Simulation summary

formula  space group  system  functional  result
Zn$_2$Ca$_2$Si$_3$  Cmcm  -  DFT (r2SCAN)  ρ 3.67 g/cc; signed distance to the hull of all other phases (positive above) 56 meV atom⁻¹; E$_{coh}$ per atom 3.42 eV atom⁻¹; N(E$_F$) 0.20 per eV per atom
AgMnP$_2$O$_8$  C2/m  -  r2SCAN+U  magnetic moment 0.00 Bohr magnetons per atom
Tm2PtN2  I4/mmm  -  hybrid DFT (HSE06)  HSE06 BTE mean free path Λ$_{50}$ at 50% thermal conductivity accumulation at 300 K 29.7 nm; fractional four-phonon scattering rate Γ$_4$/Γ$_{tot}$ of heat-carrying phonons at 300 K from the HSE06 Boltzmann transport equation (BTE) 10.0 %
MgHgTe2  R3m  (11-20) surface  DFT (r2SCAN)  E$_{surf}$ 0.26 J m⁻²